Calculated properties

SnGe₂Si (No. 122) was studied in r²SCAN, where its shear modulus μ equals 49 GPa and its elastic modulus equals 118 GPa.
wurtzite AlP (No. 186) (temperature: 300, grain: 20) was studied in r2SCAN+rVV10, where its κL,c(300 K) from DFT (r2SCAN) + phonon BTE equals 89.97 W/m·K. Experimentally, AlP (F-43m) has a thermal conductivity of 0.9 W/(cm K) (300 K).
Within r²SCAN, PaOsSb₃ (No. 57) is found to have an E_form of -0.3 eV atom⁻¹.
Within r2SCAN+rVV10, Sr₂BiI (No. 166) is found to have a shear modulus μ of 15 GPa and an elastic modulus of 37 GPa.